## Sc0.233Y0.767Si (space group Cmcm, #63), random substitutional alloy
r2SCAN results
E_form: -0.87 eV/atom